Calculated properties

With HSE06+SOC, we obtain for conduction-band electrons in CaBiO₃ in P2₁/c a Seebeck coefficient at 300 K (doping 1e+18 per cm³) of -426 μV/K, a Seebeck coefficient at 300 K (doping 1e+19 per cm³) of -235 μV/K, a Seebeck coefficient at 300 K (doping 1e+20 per cm³) of -94 μV/K and a Seebeck coefficient at 300 K (doping 1e+21 per cm³) of -46 μV/K. With r²SCAN+SOC, we obtain for conduction-band electrons in Ba₃In(BO₃)₃ in R-3 a Seebeck coefficient at 300 K (doping 1e+18 per cm³) of -438 μV/K, a Seebeck coefficient at 300 K (doping 1e+19 per cm³) of -245 μV/K, a Seebeck coefficient at 300 K (doping 1e+20 per cm³) of -87 μV/K and a Seebeck coefficient at 300 K (doping 1e+21 per cm³) of -15 μV/K. With HSE06+SOC, we obtain for conduction-band electrons in vimsite (calcium metaborate dihydrate) a Seebeck coefficient at 300 K (doping 1e+18 per cm³) of -417 μV/K, a Seebeck coefficient at 300 K (doping 1e+19 per cm³) of -225 μV/K and a Seebeck coefficient at 300 K (doping 1e+20 per cm³) of -75 μV/K. With HSE06+SOC, we obtain for conduction-band electrons in Ca₂MgWN₄ in Pmn2₁ a Seebeck coefficient at 300 K (doping 1e+18 per cm³) of -599 μV/K, a Seebeck coefficient at 300 K (doping 1e+19 per cm³) of -402 μV/K, a Seebeck coefficient at 300 K (doping 1e+20 per cm³) of -214 μV/K and a Seebeck coefficient at 300 K (doping 1e+21 per cm³) of -60 μV/K. Calculations on conduction-band electrons in Pb(SeO₃)₂ in P2₁/c with r²SCAN+SOC yield a Seebeck coefficient at 300 K (doping 1e+18 per cm³) of -529 μV/K, a Seebeck coefficient at 300 K (doping 1e+19 per cm³) of -333 μV/K, a Seebeck coefficient at 300 K (doping 1e+20 per cm³) of -154 μV/K and a Seebeck coefficient at 300 K (doping 1e+21 per cm³) of -41 μV/K. With HSE06+SOC, we obtain for holes in NaAlSi3O8 in P-1 (remark: The holes are so heavy that they may hop rather than move in bands, which the calculation assumes) a Seebeck coefficient at 300 K (doping 1e+18 per cm³) of 731 μV/K, a Seebeck coefficient at 300 K (doping 1e+19 per cm³) of 533 μV/K, a Seebeck coefficient at 300 K (doping 1e+20 per cm³) of 335 μV/K and a Seebeck coefficient at 300 K (doping 1e+21 per cm³) of 144 μV/K. With r²SCAN+SOC, we obtain for mobile holes (h⁺) in ZrAl3-type Pd₃Tl in I4/mmm (remark: The undoped crystal's own electrons and holes change the coefficient by 10 μV/K or more up to 10²¹ per cm³ at 300 K, up to 10²¹ at 600 K and up to 10²¹ at 900 K, and the second set's often at heavier doping and lower temperature too. Those values, of which some even have their sign reversed, hang on the overlap, and on giving electrons and holes the same relaxation time) a Seebeck coefficient at 300 K (doping 1e+18 per cm³) of 6 μV/K, a Seebeck coefficient at 300 K (doping 1e+19 per cm³) of 6 μV/K, a Seebeck coefficient at 300 K (doping 1e+20 per cm³) of 5 μV/K and a Seebeck coefficient at 300 K (doping 1e+21 per cm³) of -2 μV/K. Calculations on mobile holes (h⁺) in sodalite-type C4A3 with HSE06+SOC (remark: The holes are so heavy that they may hop rather than move in bands, which the calculation assumes) yield a Seebeck coefficient at 300 K (doping 1e+18 per cm³) of 826 μV/K, a Seebeck coefficient at 300 K (doping 1e+19 per cm³) of 628 μV/K, a Seebeck coefficient at 300 K (doping 1e+20 per cm³) of 430 μV/K and a Seebeck coefficient at 300 K (doping 1e+21 per cm³) of 229 μV/K. Calculations on mobile holes (h⁺) in CsPt₂Se₃ in R-3m with HSE06+SOC yield a Seebeck coefficient at 300 K (doping 1e+18 per cm³) of 625 μV/K, a Seebeck coefficient at 300 K (doping 1e+19 per cm³) of 428 μV/K, a Seebeck coefficient at 300 K (doping 1e+20 per cm³) of 236 μV/K and a Seebeck coefficient at 300 K (doping 1e+21 per cm³) of 81 μV/K. With HSE06+SOC, we obtain for mobile holes (h⁺) in Cd₂SnGeAs₄ in I-4 a Seebeck coefficient at 300 K (doping 1e+18 per cm³) of 364 μV/K, a Seebeck coefficient at 300 K (doping 1e+19 per cm³) of 201 μV/K, a Seebeck coefficient at 300 K (doping 1e+20 per cm³) of 92 μV/K and a Seebeck coefficient at 300 K (doping 1e+21 per cm³) of 38 μV/K. Calculations on conduction-band electrons in ordered Mg₀.₅Zn₀.₅Se in I-42d with r²SCAN+SOC yield a Seebeck coefficient at 300 K (doping 1e+18 per cm³) of -275 μV/K, a Seebeck coefficient at 300 K (doping 1e+19 per cm³) of -108 μV/K and a Seebeck coefficient at 300 K (doping 1e+20 per cm³) of -28 μV/K. With r²SCAN+SOC, we obtain for conduction-band electrons in neodymium oxysulphide (Nd₂O₂S) in P-3m1 a Seebeck coefficient at 300 K (doping 1e+18 per cm³) of -498 μV/K, a Seebeck coefficient at 300 K (doping 1e+19 per cm³) of -302 μV/K, a Seebeck coefficient at 300 K (doping 1e+20 per cm³) of -127 μV/K and a Seebeck coefficient at 300 K (doping 1e+21 per cm³) of -33 μV/K. Calculations on electrons in AuGaSe2 in P42/m with r²SCAN+SOC yield a Seebeck coefficient at 300 K (doping 1e+18 per cm³) of -453 μV/K, a Seebeck coefficient at 300 K (doping 1e+19 per cm³) of -261 μV/K, a Seebeck coefficient at 300 K (doping 1e+20 per cm³) of -109 μV/K and a Seebeck coefficient at 300 K (doping 1e+21 per cm³) of -40 μV/K. Calculations on holes in YMgTl in P-62m with HSE06+SOC yield a Seebeck coefficient at 300 K (doping 1e+18 per cm³) of -26 μV/K, a Seebeck coefficient at 300 K (doping 1e+19 per cm³) of -26 μV/K, a Seebeck coefficient at 300 K (doping 1e+20 per cm³) of -22 μV/K and a Seebeck coefficient at 300 K (doping 1e+21 per cm³) of 23 μV/K. With HSE06+SOC, we obtain for mobile holes (h⁺) in SrZrV₂O₈ in C2/m a Seebeck coefficient at 300 K (doping 1e+18 per cm³) of 626 μV/K, a Seebeck coefficient at 300 K (doping 1e+19 per cm³) of 428 μV/K, a Seebeck coefficient at 300 K (doping 1e+20 per cm³) of 236 μV/K and a Seebeck coefficient at 300 K (doping 1e+21 per cm³) of 90 μV/K. Calculations on conduction-band electrons in CaGaSbO₅ in C2/c with HSE06+SOC yield a Seebeck coefficient at 300 K (doping 1e+18 per cm³) of -362 μV/K, a Seebeck coefficient at 300 K (doping 1e+19 per cm³) of -175 μV/K and a Seebeck coefficient at 300 K (doping 1e+20 per cm³) of -51 μV/K. With r²SCAN+SOC, we obtain for electrons in Cu2Ga2Se3S in C2 (remark: The undoped crystal's own electrons and holes change the coefficient by 10 μV/K or more up to 10¹⁸ per cm³ at 900 K, and the second set's often at heavier doping and lower temperature too. Those values hang on the gap, and on giving electrons and holes the same relaxation time. r2SCAN usually makes a gap too narrow. HSE06 gives these bands a gap of 1.51 eV) a Seebeck coefficient at 300 K (doping 1e+18 per cm³) of -214 μV/K, a Seebeck coefficient at 300 K (doping 1e+19 per cm³) of -74 μV/K and a Seebeck coefficient at 300 K (doping 1e+20 per cm³) of -23 μV/K. With HSE06+SOC, we obtain for mobile holes (h⁺) in Sr₂Te₃O₈ in C2/c (remark: The holes are so heavy that they may hop rather than move in bands, which the calculation assumes) a Seebeck coefficient at 300 K (doping 1e+18 per cm³) of 765 μV/K, a Seebeck coefficient at 300 K (doping 1e+19 per cm³) of 566 μV/K, a Seebeck coefficient at 300 K (doping 1e+20 per cm³) of 367 μV/K and a Seebeck coefficient at 300 K (doping 1e+21 per cm³) of 160 μV/K. Calculations on mobile holes (h⁺) in Cu₂ZnSiTe₂S₂ in C2 with HSE06+SOC yield a Seebeck coefficient at 300 K (doping 1e+18 per cm³) of 447 μV/K, a Seebeck coefficient at 300 K (doping 1e+19 per cm³) of 263 μV/K, a Seebeck coefficient at 300 K (doping 1e+20 per cm³) of 135 μV/K and a Seebeck coefficient at 300 K (doping 1e+21 per cm³) of 79 μV/K. With r²SCAN+SOC, we obtain for holes in BaBi2O6 in Fddd a Seebeck coefficient at 300 K (doping 1e+18 per cm³) of 627 μV/K, a Seebeck coefficient at 300 K (doping 1e+19 per cm³) of 429 μV/K, a Seebeck coefficient at 300 K (doping 1e+20 per cm³) of 238 μV/K and a Seebeck coefficient at 300 K (doping 1e+21 per cm³) of 88 μV/K. Calculations on conduction-band electrons in T-yttrium orthotantalate in I4₁/a with HSE06+SOC yield a Seebeck coefficient at 300 K (doping 1e+18 per cm³) of -720 μV/K, a Seebeck coefficient at 300 K (doping 1e+19 per cm³) of -522 μV/K, a Seebeck coefficient at 300 K (doping 1e+20 per cm³) of -324 μV/K and a Seebeck coefficient at 300 K (doping 1e+21 per cm³) of -130 μV/K. Calculations on mobile holes (h⁺) in AgBiIn₄S₈ in R3m with HSE06+SOC yield a Seebeck coefficient at 300 K (doping 1e+18 per cm³) of 668 μV/K, a Seebeck coefficient at 300 K (doping 1e+19 per cm³) of 470 μV/K, a Seebeck coefficient at 300 K (doping 1e+20 per cm³) of 271 μV/K and a Seebeck coefficient at 300 K (doping 1e+21 per cm³) of 71 μV/K. With HSE06+SOC, we obtain for conduction-band electrons in orthorhombic barium silicide in Pnma a Seebeck coefficient at 300 K (doping 1e+18 per cm³) of -515 μV/K, a Seebeck coefficient at 300 K (doping 1e+19 per cm³) of -322 μV/K, a Seebeck coefficient at 300 K (doping 1e+20 per cm³) of -165 μV/K and a Seebeck coefficient at 300 K (doping 1e+21 per cm³) of -81 μV/K. Calculations on electrons in SrMgGe2O6 in C2/c with r²SCAN+SOC yield a Seebeck coefficient at 300 K (doping 1e+18 per cm³) of -375 μV/K, a Seebeck coefficient at 300 K (doping 1e+19 per cm³) of -187 μV/K and a Seebeck coefficient at 300 K (doping 1e+20 per cm³) of -56 μV/K. Calculations on conduction-band electrons in KH₃PO₃F in P2₁/c with HSE06+SOC yield a Seebeck coefficient at 300 K (doping 1e+18 per cm³) of -645 μV/K, a Seebeck coefficient at 300 K (doping 1e+19 per cm³) of -447 μV/K, a Seebeck coefficient at 300 K (doping 1e+20 per cm³) of -250 μV/K and a Seebeck coefficient at 300 K (doping 1e+21 per cm³) of -80 μV/K. With HSE06+SOC, we obtain for mobile holes (h⁺) in ZnIn₂GeN₄ in I-42m a Seebeck coefficient at 300 K (doping 1e+18 per cm³) of 586 μV/K, a Seebeck coefficient at 300 K (doping 1e+19 per cm³) of 390 μV/K, a Seebeck coefficient at 300 K (doping 1e+20 per cm³) of 212 μV/K and a Seebeck coefficient at 300 K (doping 1e+21 per cm³) of 95 μV/K. Calculations on mobile holes (h⁺) in AgCoS₂ in R-3m with r²SCAN+SOC (remark: The undoped crystal's own electrons and holes change the coefficient by 10 μV/K or more up to 10¹⁹ per cm³ at 600 K and up to 10²⁰ at 900 K, and the second set's often at heavier doping and lower temperature too. Those values, of which some even have their sign reversed, hang on the gap, and on giving electrons and holes the same relaxation time. r2SCAN usually makes a gap too narrow. HSE06 gives these bands a gap of 1.23 eV) yield a Seebeck coefficient at 300 K (doping 1e+18 per cm³) of 623 μV/K, a Seebeck coefficient at 300 K (doping 1e+19 per cm³) of 426 μV/K, a Seebeck coefficient at 300 K (doping 1e+20 per cm³) of 238 μV/K and a Seebeck coefficient at 300 K (doping 1e+21 per cm³) of 86 μV/K. With HSE06+SOC, we obtain for conduction-band electrons in tristrontium dibismuthide (Sr₃Bi₂) in R-3 a Seebeck coefficient at 300 K (doping 1e+18 per cm³) of -347 μV/K, a Seebeck coefficient at 300 K (doping 1e+19 per cm³) of -165 μV/K, a Seebeck coefficient at 300 K (doping 1e+20 per cm³) of -44 μV/K and a Seebeck coefficient at 300 K (doping 1e+21 per cm³) of -26 μV/K. With HSE06+SOC, we obtain for holes in YRh3Si2 in P6/mmm a Seebeck coefficient at 300 K (doping 1e+18 per cm³) of -3 μV/K, a Seebeck coefficient at 300 K (doping 1e+19 per cm³) of -3 μV/K, a Seebeck coefficient at 300 K (doping 1e+20 per cm³) of -2 μV/K and a Seebeck coefficient at 300 K (doping 1e+21 per cm³) of 1 μV/K. With HSE06+SOC, we obtain for electrons in AlSiO3 in P-31m a Seebeck coefficient at 300 K (doping 1e+18 per cm³) of -752 μV/K, a Seebeck coefficient at 300 K (doping 1e+19 per cm³) of -554 μV/K, a Seebeck coefficient at 300 K (doping 1e+20 per cm³) of -358 μV/K and a Seebeck coefficient at 300 K (doping 1e+21 per cm³) of -179 μV/K. With r²SCAN+SOC, we obtain for conduction-band electrons in Ca₂AlSbO₆ in P2₁/c a Seebeck coefficient at 300 K (doping 1e+18 per cm³) of -410 μV/K, a Seebeck coefficient at 300 K (doping 1e+19 per cm³) of -219 μV/K and a Seebeck coefficient at 300 K (doping 1e+20 per cm³) of -72 μV/K. Calculations on holes in monoclinic GaTe in C2/m with HSE06+SOC yield a Seebeck coefficient at 300 K (doping 1e+18 per cm³) of 468 μV/K, a Seebeck coefficient at 300 K (doping 1e+19 per cm³) of 277 μV/K, a Seebeck coefficient at 300 K (doping 1e+20 per cm³) of 114 μV/K and a Seebeck coefficient at 300 K (doping 1e+21 per cm³) of 22 μV/K.